First-principles data

When tetragonal Al1 Cu2 In1 Te4 in I-42m is calculated with PET-OMAD-S+D3(BJ) (machine-learned potential), the shear modulus (Hill average) is 20.01 GPa, the Young's modulus (Hill average) is 53.84 GPa, the elastic constant C11 is 73.84 GPa, the elastic constant C12 is 50.66 GPa, the elastic constant C13 is 50.03 GPa and the elastic constant C33 is 73.51 GPa.